DFT results

Task: estimate the RPBE result for the (010) surface plane of SmIrIn2 (No. 63).
Answer: energy of hydrogen adsorption with the revised Perdew–Burke–Ernzerhof (RPBE) functional -0.17 eV, energy of sulfur adsorption with the revised Perdew–Burke–Ernzerhof (RPBE) functional -1.93 eV and RPBE adsorption energy difference E_ads(H) − E_ads(S) 1.76 eV